Calculated properties

substitutional chlorine impurity (Cl_O) in low-density (4.75 g cm⁻³) amorphous InGaZnO4, original local environment of the O site: 1 Ga at 1.88 Å, 1 Zn at 2.01 Å, 2 In at 2.26 and 2.45 Å by HISS (remark: a learned potential made the glass; not checked against measurements; one site in one model) -> (-/+) charge transition level below the CBM 0.27 eV